Calculated properties

CsNa2Sb (Fm-3m, no. 225); HSEsol; magnetic moment: 0.0 μ_B/atom